[PBEsol] VCoSb in F-43m, spins parallel: net magnetic moment = 0.33 μB per atom [measured: VCoSb (C1b, F-43m): saturation moment per atom 0.06 μB (annealed at 850 C, weak itinerant ferromagnet, static magnetization)]